1. rhombohedral Bi3Fe3S8 (space group #166): HSE06 calculated band gap 0.00 eV
2. K, (110) film, about 11 Å thick, with Cs for the outermost K: PBE calculated band gap 0.00 eV
3. rhombohedral PbBrI (space group #160), sheet, 3L: vdW-DF-cx calculated band gap 2.36 eV
4. Sb2Se3 (space group Pnma), sheet, 3 layers: PBE+D3(BJ) calculated band gap 0.76 eV; vs observed: bulk Sb2Se3 (Pnma): band gap 1.2 eV (300 K)
5. tetragonal Ba2MoWO8 (space group #82): BLYP calculated band gap 3.89 eV
6. SnSi2O6 (space group C2): PBEsol calculated band gap 3.32 eV
7. trigonal Li3LaPSb (space group #156), (11-20) face, film 8.9 angstroms in thickness: HSE06 calculated band gap 1.34 eV
8. tetragonal ZnCdTe2 (space group #122), (110) face, film 8.9 angstroms in thickness: PBE0@PBE calculated band gap 3.08 eV
9. monoclinic AlB2N3 (space group #9): HSE06@PBE calculated band gap 4.61 eV
10. tetragonal RbCuHfN2 (space group #115): HSE06 calculated band gap 1.26 eV
11. monoclinic GeSiN2O (space group #4), (100) face, film 4.8 angstroms in thickness: HSEsol calculated band gap 4.16 eV
12. tetragonal Zr2TaC2N (space group #139), (001) face, film 6.8 angstroms in thickness: LDA calculated band gap 0.00 eV
13. Al2AsSb (space group Cm): r²SCAN+rVV10 calculated band gap 0.78 eV
14. monoclinic CdZnP2S6 (space group #5): HSE06 calculated band gap 3.14 eV
15. Ta2NbRu3 (space group P4/mmm), (110) surface, 8.6 Å film: PBE calculated band gap 0.00 eV
16. orthorhombic SrMg (space group #65): PBE calculated band gap 0.00 eV